Simulation summary

formula	case	theory	remark	mean Born effective charge of O along a [e]	mean Born effective charge of O along b [e]	mean Born effective charge of O along c [e]
perovskite CaTiO3 with 2 Ba for Ca and 2 Hf for Ti in 8 formula units	one quasi-random cell, stress-free, space group Cc, pseudocubic axes a ≤ b ≤ c	PBEsol on r2SCAN+rVV10 geometries	not checked against measurements	-2.93	-2.93	-2.71
B1 CaO with 2 substitutional Mg on the Ca sublattice per 16-formula-unit supercell	one quasi-random cell, stress-free, space group Fmmm, pseudocubic axes a ≤ b ≤ c	PBEsol on r2SCAN+rVV10 geometries	not checked against measurements	-2.33	-2.33	-2.33